Simulation summary

When an ordered monolayer of the sulfonic acid C6H6O3S (R-SO3H → RSO3* + H*, R = phenyl, H* on a surface anion) on bare MgO(100) (3.25 molecules per nm², 2 per cell) is calculated with r2SCAN+rVV10 on rev-vdW-DF2 geometries (remark: not checked against measurements), the reaction energy per molecule (from the uncoated surface and the gas, negative if favourable) is -2.55 eV.
We ran BEEF-vdW on rev-vdW-DF2 geometries on an ordered monolayer of the alkene C8H7F9 (Si-H* + R-CH=CH2 → Si-CH2CH2R*, R = 1H,1H,2H,2H-perfluorohexyl) on Si(111), with one H on each top Si atom (2.23 molecules per nm², 2 per cell) (remark: not checked against measurements) and found that its reaction energy per molecule (from the uncoated surface and the gas, negative if favourable) is -1.70 eV.
When an ordered monolayer of the thiol C11H24S (R-SH → RS* + H*, R = undecyl, H* on a surface anion) on bare AlN(10-10) (2.59 molecules per nm², 2 per cell) is calculated with optB88-vdW on rev-vdW-DF2 geometries (remark: not checked against measurements), the reaction energy per molecule (from the uncoated surface and the gas, negative if favourable) is -4.23 eV.
When an ordered monolayer of the carboxylic acid C12H24O2 (R-COOH → RCOO* + ½ H2, R = undecyl) on clean Al(111) single-crystal surface (4.15 molecules per square nanometre, with 2 in the computational cell) is calculated with rev-vdW-DF2 (remark: not checked against measurements; a thicker slab binds a little more weakly), the reaction energy per molecule (from the uncoated surface and the gas, negative if favourable) is -2.62 eV and the reaction energy per area (from the uncoated surface and the gas, negative if favourable) is -10.9 eV/nm².
When an ordered monolayer of the thiol C11H25NS (R-SH → RS* + ½ H2, R = 11-aminoundecyl) on clean Ta(110) single-crystal surface (5.21 molecules per square nanometre, with 2 in the computational cell) is calculated with optB88-vdW on rev-vdW-DF2 geometries (remark: not checked against measurements), the reaction energy per molecule (from the uncoated surface and the gas, negative if favourable) is -3.89 eV.
We ran r2SCAN+rVV10 on rev-vdW-DF2 geometries on an ordered monolayer of the phosphonic acid C12H27O3P (R-PO(OH)2 → RPO3* + H2, R = dodecyl) on clean Ag(111) single-crystal surface (3.97 molecules per square nanometre, with 2 in the computational cell) (remark: not checked against measurements) and found that its reaction energy per molecule (from the uncoated surface and the gas, negative if favourable) is -0.97 eV and its work function of the uncoated surface is 4.55 eV.
When an ordered monolayer of the thiol C7H8S (R-SH → RS* + H*, R = benzyl, H* on a surface anion) on unpassivated (110) face of rutile-structured SnO2 (2.33 molecules per square nanometre, with 1 in the computational cell) is calculated with BEEF-vdW on rev-vdW-DF2 geometries (remark: not checked against measurements; sensitive to the slab's thickness), the reaction energy per molecule (from the uncoated surface and the gas, negative if favourable) is -1.78 eV.